Computed values

The (0001) facet of scandium telluride Sc5Te3 (P6_3/mcm, #193) (terminated by half a layer of Sc, with Sc3Te3 beneath) was studied in r2SCAN, where its E_vac − E_F equals 2.84 eV.

The (101) surface of B2S3 (P21/c) (ending in S (out of BS) over B (out of BS), S, BS, B4S6, BS, S, BS, BS and S, from the bulk band edges) was studied in r2SCAN+rVV10, where its ionization potential (IP) equals 6.51 eV.

The (011) facet of Ba2Se4Si (P2_1/m, #11) (Ba-terminated, with 2 Se beneath, from the bulk band edges) was studied in r2SCAN+rVV10, where its ionization potential (IP) equals 4.74 eV.

A random alloy of V0.9Ti0.1O2 (Pnma) was studied in r2SCAN+U, where its mean first-shell distance R for V–O pairs equals 1.94 Å and its mean first-shell distance R for Ti–O pairs equals 1.96 Å.

Within r2SCAN, hole self-trapping in FSTb (P4/nmm, #129) is found to have an E_trap of 0.01 eV, a trap level above the valence band edge of 0.85 eV and a lattice deformation energy of 0.84 eV.

Within r2SCAN with HSE06 band edges, Co on Mo's site in Y2Mo4O15 (P21/c) (site 4e at 0.12 0.1 0.16) is found to have an E_ZPL (electron capture, initial charge 0) of 2.70 eV, a lattice relaxation energy for electron capture by the 0 charge state of 0.98 eV, an average phonon energy ⟨ħω⟩ for electron trapping at a defect of charge 0 of 77 meV, a lower bound on the Huang–Rhys factor S for electron capture in charge state 0 of 12.6, a configuration-coordinate crossing-point barrier for electron capture by the 0 charge state of 0.77 eV and a photoluminescence peak energy for radiative recombination of a conduction-band electron with the defect in charge state 0 of 1.73 eV.

Within r2SCAN with HSE06 band edges, the point defect H_{i} in magnesium zirconium nitride MgZrN2 (R-3m, #166) (in the growth that favours it most) is found to have a defect formation energy with E_F halfway between the VBM and CBM of 0.61 eV.

The point defect Mg_{La} in rhombohedral FLaO (R-3m, #166) (in the growth that favours it most) was studied in r2SCAN with HSE06 band edges (remark: further charges may be stable), where its formation energy in the 0 charge state with the Fermi level at the valence band maximum equals 2.79 eV and its formation energy in the -1 charge state with the Fermi level at the valence band maximum equals 4.04 eV.